LDA predicts that ordered W0.5Mo0.5SSe in R3m (remark: doubtful: it includes the strain energy of another functional's geometry) has an E_f of -0.85 eV/atom.
r²SCAN predicts that Ba2TiSnO6 in P4/mmm has an E_f of -2.97 eV/atom.